cubic V3Mo (Fm-3m) was studied in r²SCAN, where its average Bader charge of V equals 0.37 e and its average Bader charge of Mo equals -1.12 e.